WC run on TaVGa2 [Amm2], +1.6% biaxial strain in the (001) plane, other dimensions held finished: density of states within about 0.2 eV of the Fermi level = 0.374 states/eV per atom, mean Fermi velocity = 3.277 10⁵ m/s
HSE06 run on wurtzite lithium fluoride [P6₃mc] finished: calculated band gap = 9.95 eV [experimental value: LiF (rock salt, Fm-3m): band gap 13.7 eV (mostly low-temperature values)]